α-quartz SiO2 in P3221, hydrogen interstitial paired with boron substituting for silicon, charge +1, spin 1/2, about C1 symmetry, nucleus: B with 4 O at 1.37 to 1.60 Å, part of the defect, 1.48 Å from the atom with the most spin | r2SCAN on HSE06 geometries (remark: HSE06, which gave the structure, may spread the hole too far) | ¹¹B nuclear quadrupole coupling eQV_zz/h: -1.61 MHz | ∫(ρ↑ − ρ↓) dV over the atom's Voronoi cell: -0.017 electrons
amorphous InGaZnO4 with a low mass density of 5.24 g cm⁻³, In atom (bonded to 5 O at 2.05 to 2.33 Å), melt-quench model no. 1, without defects | r2SCAN with semicore states (remark: such values missed their lab check, which had only other elements; a learned potential made the glass) | indium-115 quadrupolar coupling C_Q: 315 MHz
HCl adsorbed on bare α-Al2O3(1-102), coverage 0.82 per nm², intact | ωB97M-V//r2SCAN+rVV10 (remark: not checked against measurements; at best metastable, as a reacted form is lower in r2SCAN+rVV10) | electronic adsorption energy ΔE_ads, exothermic negative: -0.56 eV
Ga on Hf's site near the interface of amorphous HfO2 on amorphous InGaZn4O7, 0.7 Å into the amorphous HfO2 from interface 1, at a site bonded to 5 O | r2SCAN meta-GGA (remark: one site in one model; a metastable level in HSE06; the glass itself may hold the carrier; the same calculation in HSE06 missed its lab check) | (+1/0) charge transition level above the VBM of amorphous InGaZn4O7: 0.35 eV | (0/-1) charge transition level above the VBM of amorphous InGaZn4O7: 0.30 eV
SiH4 on a (2×1)-O overlayer at threefold hollows on Mo(110), θ_O = 1/2 ML, molecular adsorption, coverage 0.89 nm⁻² | r2SCAN+rVV10 (remark: not checked against measurements; at best metastable, as a reacted form is lower in r2SCAN+rVV10) | electronic adsorption energy ΔE_ads, exothermic negative: -0.43 eV
gas-phase dissociation MoCl2(PMe3)2 → MoCl(PMe3)2 + Cl | r2SCAN-D4//ωB97X-D3(BJ) (remark: not checked against measurements; a ground state's spin is unsure) | bond dissociation energy at 0 K: 4.59 eV
third transition state in the aqueous cleavage of the Si-N bond of Si(NH2)2-NH in the ring Si(NH2)2NH(SiH2NH)2 (a cluster model of silicon nitride) by water, 3 further explicit waters, in pure water, associative path; at this point: Si-N breaks and H transfer | ωB97M-V/SMD//B3LYP-D4 | Wiberg bond index of the Si–N bond to the leaving group: 0.40 | IAO atomic charge at the Si centre: 1.73 e | IAO partial charge of the leaving nitrogen atom: -0.95 e
hydrogen interstitial (H_i) in amorphous Ga-Zn oxide with Ga:Zn = 1:1, number of atoms: 162, sample index: 1 | r2SCAN + transition-state theory (remark: a learned potential made the glass; the activation energy is too high, to judge by measurements) | log10 of the defect diffusion coefficient in cm²/s for charge state +1 at 100 °C: -16.7 | log10 of the defect diffusion coefficient in cm²/s for charge state +1 at 200 °C: -13.4 | log10 of the defect diffusion coefficient in cm²/s for charge state +1 at 300 °C: -11.2 | log10 of the defect diffusion coefficient in cm²/s for charge state +1 at 400 °C: -9.7
[Al(H2O)6]^3+ + HO2^- <=> [Al(HO2)(H2O)5]^2+ + H2O (aqueous), ligand, in any protonation state: peroxide | ωB97M-V/SMD//B3LYP-D4 with 12 explicit outer waters plus a DLPNO-CCSD(T) correction found without them (remark: the same calculation in ωB97M-V/SMD missed its lab check; the method's mean absolute error on like measurements is 2.3 log units) | lg K for complex formation at 25 °C: 7.3
W (110), bare, reaction [C5H4N]* + Hf(OtBu)4 → OtBu* + [C5H4N]Hf(OtBu)3* (Hf(OtBu)4 = tetrakis(tert-butoxo)hafnium) at a full inhibitor layer of pyridine (bound by pyridine → C5H4N* + ½ H2; 4.7 per nm²), 1.48 nm² supercell, gas pressure 10 Pa | transition-state theory on r2SCAN+rVV10 (remark: not checked against measurements; from a constrained structure, not a true saddle; the final products' energy is unknown; with estimated vibrations) | log10 of the net rate per site in s⁻¹ at 150 °C, ignoring competing reactions: -92.7 | log10 of the net rate per site in s⁻¹ at 250 °C, ignoring competing reactions: -76.4 | log10 of the net rate per site in s⁻¹ at 350 °C, ignoring competing reactions: -65.3
gaseous hexane, C atom (bonded to 2 H and 2 C; the higher in binding energy of 2 such; one of 2 alike), free molecule | RPBE ΔSCF on r2SCAN+rVV10 geometries | C 1s binding energy (referenced to the vacuum level, calibrated to one measured line): 290.37 eV | C 1s core-level shift with respect to C bound to 4 H atoms in gaseous CH4: -0.47 eV
gas-phase reaction GaH2(OSiMe3) → GaH2 + OSiMe3 | PBE0-D3(BJ) | Ga-O bond distance to the departing ligand in the reactant complex: 1.771 Å | Σ(Wiberg-Mayer bond orders) to the leaving ligand: 0.88 | inverse compliance constant of the breaking bond: 373 N/m | net Bader charge on the leaving group in the reactant: -0.66 e | electronic dissociation energy to unrelaxed fragments: 465 kJ mol⁻¹
gas-phase reaction B(OMe)3 + NH3 → B(NH2)(OMe)2 + MeOH | ωB97M(2)//PBE0-D3(BJ) (remark: not checked against measurements) | enthalpy change of the reaction at 298 K: 36.8 kJ mol⁻¹
gas-phase reaction Co(acnac)3 → Co(acnac)2 + acnac, acnac: 4-methylamino-3-penten-2-onato | ωB97M(2)//PBE0-D3(BJ) (remark: not checked against measurements; the functionals disagree widely; far from the other functionals; a ground state's spin is unsure) | BDE_298: 271.3 kJ mol⁻¹
CaCu5 in P6/mmm, after r2SCAN structural relaxation | LAK + Boltzmann transport with a constant relaxation time (remark: the same calculation in r2SCAN missed its lab check on Hall coefficients for a constant mean free path) | ordinary low-field Hall coefficient RH for B ∥ a at 295 K (negative for electrons): -0.182 ×10⁻¹⁰ m³/C | ordinary Hall coefficient R0 in the low-field limit (T = 295 K, H ∥ c, negative for electrons): -2.36 ×10⁻¹⁰ m³/C | ordinary ⟨RH⟩ (295 K, B → 0, orientation average): -0.908 ×10⁻¹⁰ m³/C
single Sr adatom on a free-standing pristine 1H-WS2 monolayer | r2SCAN+rVV10 (remark: not checked against measurements; assumes that the spin changes freely) | activation energy for penetration of the sheet from the site where it lands: 8.24 eV